First-principles data

TASK run on (V_O + 2H) defect near the interface of orthorhombic Hf0.5Zr0.5O2(100) on an amorphous SiO2 layer, 3.0 Å into the orthorhombic Hf0.5Zr0.5O2 from interface 1 (remark: one site in one model; shallow levels aren't counted; the passivant doesn't stay bonded at the defect; a nearby site is lower; a lower state of another sort isn't counted; its depth differs with its charge) finished: stable charge with the Fermi level at the VBM of orthorhombic Hf0.5Zr0.5O2 = 4 e, stable charge with the Fermi level at the CBM of orthorhombic Hf0.5Zr0.5O2 = -2 e
HSE run on an O vacancy with 2 N in place of 2 O beside it near the interface of orthorhombic Hf0.5Zr0.5O2(100) on amorphous Al2O3, 0.7 Å into the amorphous Al2O3 from interface 1 (remark: one site in one model; shallow levels aren't counted) finished: stable charge with the Fermi level at the VBM of orthorhombic Hf0.5Zr0.5O2 = 2 e, stable charge with the Fermi level at the CBM of orthorhombic Hf0.5Zr0.5O2 = -2 e